Calculated properties

Q: What does rSCAN give for PbBi2S2Te2 in I-4m2 (remark: doubtful: it includes the strain energy of another functional's geometry)?
A: The formation energy from the elements is -0.2 eV atom⁻¹.

Q: What does GGA-PBE give for MoTiC in P3m1, trigonal?
A: The N(E) within ~0.2 eV of E$_F$ is 0.632 states/eV per atom, the mean carrier speed at the Fermi energy is 1.996 10⁵ m/s, the direction-averaged Drude plasma frequency is 2.133 eV, the bare in-plane plasma frequency ω$_p$,ab is 2.106 eV, the c-axis unscreened plasma energy is 2.187 eV and the directionally averaged resistivity–mean free path product is 20.74 10⁻¹⁶ Ω m².

Q: What does GGA-PBE give for Ge$_3$Sn in P-3m1, trigonal?
A: The lowest optical phonon frequency at Γ (imaginary shown as negative) is 36.71 cm-1.

Task: estimate the r²SCAN result for barium calcium titanium oxide (BaCaTi2O6) in #123.
Answer: crystal density 5.055 g/cc, mean distance to the closest neighbouring atom 2.107 Å, unit-cell parameter a 3.931 Å, unit-cell parameter c 7.848 Å and mean distance d$_{avg}$ of the 6 nearest atoms from the Ti site 1.965 Å

Task: estimate the MACE-MPA-0 (machine-learned potential) result for Sn$_2$AgCo in P-3m1, trigonal.
Answer: second-order elastic constant C$_{44}$ 39.03 GPa, Hill-averaged Poisson ratio 0.310, longitudinal wave speed c$_L$ in a polycrystal 3.780 km s⁻¹, v$_t$ (polycrystal) 1.985 km s⁻¹ and elastic Debye temperature θ$_D$ 243.1 K

Q: What does SevenNet-l3i5 (machine-learned potential) give for MnBeSeS in Pmm2, orthorhombic (remark: not the ground state)?
A: The lowest optical phonon frequency at Γ (imaginary shown as negative) is 102.3 cm-1.

Q: What does PET-MAD-S 1.6 (machine-learned potential) give for VTa$_3$O$_{10}$ in Pm, monoclinic (biaxial ε$_∥$ = +1.5%, (100) plane)?
A: The energy relative to the unstrained structure is 7.383 meV atom⁻¹ and the mean in-plane stress (negative in compression) is 5.813 GPa.

Task: estimate the r²SCAN+D3(BJ) result for Sn$_5$S$_3$Se$_7$ in P3m1, trigonal.
Answer: electron band mass 0.39 m_0